DFT results

| formula | functional | remark | log10 k_fwd (s⁻¹) at 200 °C | log10 k_fwd (s⁻¹) at 300 °C | log10 k_fwd (s⁻¹) at 400 °C | base-10 logarithm of the per-site reverse rate constant in s⁻¹ at 300 °C and unit coverages |
|---|---|---|---|---|---|---|
| CHCHCHCHCHCC* → CCHCHCHCHCC* + H* on Mo(110) | harmonic transition-state theory on r²SCAN+rVV10//rev-vdW-DF2 | the same calculation in rev-vdW-DF2 missed its lab check on barriers | 8.0 | 8.9 | 9.5 | 4.8 |
| elementary step Ru(cyclo[CCHCHCHCH])(ads) → Ru(ads) + cyclo[CCHCHCHCH](ads) on the Ru(10-15) surface | harmonic transition-state theory on rev-vdW-DF2 | this method missed its lab check on barriers | 3.1 | 4.8 | 6.0 | 3.9 |